compound	symmetry	system	method	remark	result
wurtzite GaN	P63mc	Cd on Ga's site next to Cd on Ga's site, charge -1, spin 1/2, about Cs symmetry	DD-PBE0 on HSE06 geometries	-	integrated spin density summed over all Cd sites 0.06 electrons; integrated spin density summed over all Ga sites -0.01 electrons; integrated spin density summed over all N sites 0.95 electrons
conversion of adsorbed HCHO to adsorbed HCO plus adsorbed hydrogen on Ru(0001) covered beforehand by 1.3 DMBD per nm²	-	1.59 nm² cell, dmbd: 2,3-dimethylbutadiene	rev-vdW-DF2	this method missed its lab check on clean surfaces' barriers; the clean surface's cell may differ in width	difference in gas-referenced transition-state energy between the covered and clean surfaces (covered − clean) -0.05 eV
dissociation of adsorbed W(CH3)6 into W(CH2)(CH3)5* and H* on Si-terminated WSi2(112) (tetragonal phase) bearing 4.8 CH3 per nm²	-	1.24 nm² surface supercell	harmonic transition-state theory on rev-vdW-DF2	this method missed its lab check on clean surfaces' barriers; a lower path, on which other bonds change too, may exist; may be too fast, as any rise to the separated fragments isn't counted	log10 kf(200 °C) in s⁻¹ -10.0; log10 kf(300 °C) in s⁻¹ -6.0; log10 kf(400 °C) in s⁻¹ -3.1; log10 of the reactive sticking probability at 300 °C, assuming no blocking by the layer -20.0
initially bare Ge(100), with buckled dimers (p(2×2)), after adsorbing 6.3 S per nm²	-	removal of one surface atom as GeS(g), 1.28 nm² cell	r²SCAN+rVV10	not checked against measurements; a rebuilt layer, which a real surface needn't reach; an upper bound	ΔE_removal at the most favorable site found, with any ligands drawn from the surface 2.59 eV
the reaction AlH3(N(CH3)3)* → AlH2(N(CH3)3)* + H* on Al-terminated Al3Ta(110) precovered with 17.9 Ta per nm²	-	1.4 nm² cell	harmonic transition-state theory on optB88-vdW//rev-vdW-DF2	the same calculation in rev-vdW-DF2 missed its lab check on clean surfaces' barriers; no saddle, as the path falls straight to the products; may be too fast, as any rise to the separated fragments isn't counted	reactive sticking coefficient at 300 °C (log10) 0.0
tantalum cluster (n = 4) on a monolayer MoTe2 support	-	most stable structure located, not reacted with the substrate	r²SCAN+rVV10	this method missed its lab check	per-atom energy with the bulk metal as zero 3.38 eV; average binding energy per atom of the supported cluster, free-atom reference (positive = bound) 4.92 eV; fragmentation energy into adsorbed clusters of 2 and 2 atoms 5.57 eV
wurtzite ZnO	P63mc	Sn on Zn's site next to interstitial H, net spin 0 μB at charge +3 and 1 μB at charge +2, in a metastable form at charge +3	HISS	one charge is never the lowest (negative U); the pair isn't bound at some charges	mass-weighted displacement ΔQ between charge states +3 and +2 6.59 amu^½ Å; largest single-atom relaxation between charge states +3 and +2 1.41 angstrom
the reaction Si2Cl6* → 2 SiCl3* on Co/Si-terminated CoSi(100) precovered with 13.7 Si per nm²	-	1.17 nm² cell	r²SCAN+rVV10//rev-vdW-DF2	the same calculation in rev-vdW-DF2 missed its lab check on clean surfaces' barriers; the barrier may be too low, as DFT didn't follow the whole path; DFT didn't follow the whole path; the slab's lower magnetic state isn't used	barrier height from the adsorbed reactant to the transition state 0.82 eV; Ea,app (from the gas-phase reactant) 0.20 eV
adsorbed CHCNH2 on θ-CuAl2(101) with mixed Al/Cu termination	-	-	rev-vdW-DF2	-	change in zero-point energy upon adsorption 0.09 eV; net Bader charge of the adsorbate -1.32 e; work-function difference between the surface with and without the adsorbate, one adsorbate per 1.41 nm² -0.43 eV; upper end of the adsorbate's harmonic vibrational spectrum 3528 cm-1
niobium phosphide (NbP)	I4_1md	free-standing (112) slab, 0.66 nm thick,, asymmetric slab of 6 atomic layers, ordered O adlayer (3.4 atoms/nm²) on the Nb-terminated top surface	PBEsol + non-self-consistent spin-orbit coupling on rescaled r²SCAN geometries	-	N(EF) per atom of the conductor 0.534 states/(eV atom)
Si-N cleavage reaction in the SiN_x wet etch by aqueous HF (model cluster SiF3-N(SiH3)2)	-	6 additional explicit water molecules, 1 M etchant, associative mechanism	r²SCAN-D4/SMD//B3LYP-D4	this method missed its lab check; ωB97M-V's Si-N barriers are far below those from measured etch rates	Gibbs energy of activation at 25 °C taken as the largest increase from the reactants or any preceding minimum 32.4 kJ mol⁻¹; log10 of the reaction rate per bond in 1/s from the Eyring equation at 25 °C with 1 M etchant 7.1
otherwise H-covered InN(0001)-2×2 with N adatoms	-	reaction C2H5* + H* → C2H6(g) (recombinative desorption) at an adatom and the nearest rest atom (N-C2H5 and In-H), 1.30 nm² cell	r²SCAN+rVV10	not checked against measurements	reaction energy with products still adsorbed 1.43 eV
titanium monocarbide (TiC)	Fm-3m	one added atom of copper, C-site kick-out, with the displaced C kept in the cell	r2SCAN	-	Bader charge on Cu -0.49 e; magnetic moment on the Cu atom 0 μ_B; defect relaxation volume 16.4 Å³; d_min(Cu-C) 1.99 angstrom; d_min(Cu-Ti) 2.36 angstrom
O vacancy with added Cl near the amorphous La2O3/amorphous SiO2 interface	-	a-La2O3 side of interface 1, d = 1.8 Å	HSE06	one site in one model; this method missed its lab check	isotropic part of the 139La hyperfine tensor at the atom with the largest spin, charge state 0 252.3 MHz
corundum (aluminum oxide)	-	substitutional Se impurity at the O site, charge state +4, off-site Se (interstitial–vacancy-like), free-carrier scattering neglected, defect concentration 1×10²⁰ cm⁻³	r²SCAN + T-matrix and Boltzmann transport	this method missed its lab check on dopants that give free carriers; the defect's scattering is probably a little low	average inverse relaxation time for phonon-defect scattering at 2 THz 3.9 ns⁻¹; average inverse relaxation time for phonon-defect scattering at 3 THz 54 ns⁻¹; average inverse relaxation time for phonon-defect scattering at 4 THz 190 ns⁻¹; average inverse relaxation time for phonon-defect scattering at 6 THz 400 ns⁻¹; average inverse relaxation time for phonon-defect scattering at 8 THz 370 ns⁻¹; average inverse relaxation time for phonon-defect scattering at 12 THz 300 ns⁻¹
the reaction Al(C2H5)2(dmap)* → Al(C2H5)2* + dmap* on Al/Cu-terminated η2-CuAl(001) (axes b < c < a)	-	dmap: 1-dimethylamino-2-propoxide	r²SCAN+rVV10//rev-vdW-DF2	the same calculation in rev-vdW-DF2 missed its lab check; no saddle was found on the path	E_max(proposed path) − E(adsorbed reactant) 0.99 eV; peak energy of the proposed reaction pathway with respect to the gaseous reactant -1.39 eV